Computed values

With HISS, we obtain for Bi replacing Si in β-silicon nitride (P63/m, hexagonal) (spin-polarized, total moment 0 μB at charge state -1 and 1 μB at charge state -2) (remark: it has rearranged away from the named sites; this method missed its lab check) a transition level above valence band (-1/-2) of 5.47 eV and a transition level below conduction band (-1/-2) of 1.15 eV.
With transition-state theory on ωB97M-V//r2SCAN+rVV10 with a CCSD(T) cluster correction, we obtain for the reaction Si-H* + SiCl4 → Si-SiCl3* + HCl (ligand exchange on a hydrogen-ended surface) on H-terminated Si(100)-(2×1) with one H per dimer atom (surface supercell of 1.18 nm²) (remark: not checked against measurements) a log10 of the rate of crossing the barrier in s⁻¹ (from the gas at 1 Torr, per free site, 100 °C) of -23.2, a log10 of the rate of crossing the barrier in s⁻¹ (from the gas at 1 Torr, per free site, 200 °C) of -17.8, a log10 of the rate of crossing the barrier in s⁻¹ (from the gas at 1 Torr, per free site, 300 °C) of -14.3, a log10 of the rate of crossing the barrier in s⁻¹ (from the gas at 1 Torr, per free site, 400 °C) of -11.8, a log10 of the rate constant of crossing the barrier in s⁻¹ (from the adsorbed state, 100 °C) of -16.6 and a log10 of the rate constant of crossing the barrier in s⁻¹ (from the adsorbed state, 200 °C) of -10.4.
With HSE06 on r2SCAN geometries, we obtain for an O vacancy (charge +1; the missing O was bonded to 1 In and 2 Zn; nearest metals In at 1.4 Å, Zn at 2.5 Å, Zn at 2.8 Å, In at 3.0 Å and Zn at 3.2 Å) in amorphous In-Ga-Zn oxide (In:Ga:Zn = 2:1:3) (remark: not checked against measurements; a learned potential made the glass; this form is never the stable one in HSE06) a standard deviation of the whole ESR pattern from In, Ga and H hyperfine splittings of 433.0 mT, a standard deviation of the whole ESR pattern from In, Ga and H hyperfine splittings (without the nucleus that adds most) of 6.5 mT and a participation ratio of the spin (as a share of a cell of about 160 atoms) of 0.032.
With r2SCAN + spin-orbit coupling + Boltzmann transport with a constant relaxation time, we obtain for the platinum copper boride Pt9Cu3B5 (P-62m, hexagonal) (r2SCAN-optimized geometry) (remark: the same calculation in r2SCAN missed its lab check on Hall coefficients for a constant mean free path; the mean Hall coefficient's sign depends on the scattering that is assumed; so anisotropic that a polycrystal's value can lie far from the mean) an ordinary weak-field Hall coefficient at 295 K (negative if electron-like) (field along a) of 0.222 ×10⁻¹⁰ m³/C, an ordinary weak-field Hall coefficient at 295 K (negative if electron-like) (field along c) of 6.57 ×10⁻¹⁰ m³/C and an ordinary weak-field Hall coefficient at 295 K (negative if electron-like) (averaged over directions) of 2.34 ×10⁻¹⁰ m³/C.
Calculations on the reaction Mo(MeCp)(CO)2(NO) → Mo(MeCp)(CO)(NO)* + CO (Mo(MeCp)(CO)2(NO) = dicarbonyl(methylcyclopentadienyl)(nitrosyl)molybdenum) on native copper oxide modeled as Cu2O(100) with 5.6 bridging OH nm⁻² (supercell area of 1.43 nm²) with optB88-vdW//r2SCAN+rVV10 (remark: not checked against measurements) yield a reaction energy (from the separated reactants to the adsorbed products) of 0.07 eV, a reaction energy (from the separated reactants to the separated products) of 0.28 eV and a desorption energy of the gaseous product of 0.21 eV.
With HSE06, we obtain for interstitial Ru in trigonal Te (P3121) (remark: a lower state may be missing; a charge may not be stable; this method missed its lab check) a highest stable charge of 2 e.
With HSE06 on r2SCAN geometries, we obtain for a Zn atom (bonded to 5 O; to 4 O without the defect; 3.40 Å from the defect) at an O vacancy (charge +2; the missing O was bonded to 2 In and 1 Zn; nearest metals In at 2.2 Å, Zn at 2.4 Å, In at 2.4 Å, In at 3.1 Å and Zn at 3.2 Å) in amorphous phase of In-Ga-Zn-O with 2:1:1 cation stoichiometry (remark: such values missed their lab check; a learned potential made the glass) a quadrupole coupling C_Q of ⁶⁷Zn of -25.0 MHz.
With ωB97M-V/C-PCM//B3LYP-D4, we obtain for Si-Si bond cleavage in SiH2(OH)-SiH2F (a cluster model of silicon) by OH⁻ in aqueous solution (1 M etchant, 3 more waters treated explicitly, associative channel) (remark: this method missed its lab check; the change with temperature is unreliable) a log10 of the Eyring rate per bond in s⁻¹ (80 °C, 1 mol/L of etchant) of 6.7.
Calculations on a Si atom (bonded to 3 Si at 2.35 to 2.39 Å; 0.0 Å from the defect's centre; 0.3 Å into the Si from the interface) at a Si dangling bond (backed by three Si) (charge -1; 0.3 Å into the Si from the interface) in a stack of HfSiO4 on Si(001) with r2SCAN ΔSCF on HSE06 geometries (remark: atoms' shifts narrowly missed their lab check; one small model of the interface; the frozen core made Si's shifts 12% too large in test molecules) yield a core-level Si 2p binding-energy shift (relative to the same atom without the defect) of -1.36 eV.
Calculations on gaseous Ir(CO)(NH3)⁺ (triplet, cation of: ammine(carbonyl)iridium) with ωB97X-D3(BJ) yield a Ir-C distance of 1.910 Å, a Ir-N distance of 2.144 Å and a C-Ir-N angle of 180 degrees.
With r2SCAN+rVV10, we obtain for trimethyl(pyrrolidino)silane adsorbed on amorphous HfO2 with 6.7 OH per nm² (adsorbed without dissociation, 0.84/nm²) (remark: one small patch, and a learned potential made the glass) a deformation energy of the surface of 0.31 eV, a deformation energy of the adsorbate of 0.24 eV, an interaction energy of the deformed adsorbate and surface of -1.80 eV and a nonlocal dispersion term of the adsorption energy of -0.82 eV.
With r2SCAN+rVV10//rev-vdW-DF2, we obtain for the step in which adsorbed C2H2 and adsorbed O react to give adsorbed CHC and adsorbed OH on Ru(0001) (remark: not checked against measurements) a reaction energy (each species adsorbed separately) of 0.65 eV.